GW (G0W0 from PBE) predicts that trigonal indium bismuth sulfide (InBiS<sub>2</sub>) (P3m1, no. 156) has a calculated band gap of 1.7 eV.
PBEsol predicts that MnFe2Ni3 (Pmmm) (+0.75% biaxial strain in the (100) plane) has a volume of 11 Å^3/atom.